Computed values

Calculations on monoclinic C7H4O3Pb (P2_1/c, monoclinic) with r2SCAN+rVV10 yield an average Bader charge of Pb of 1.48 e, an average Bader charge of H of 0.05 e, an average Bader charge of C of 0.30 e and an average Bader charge of O of -1.26 e.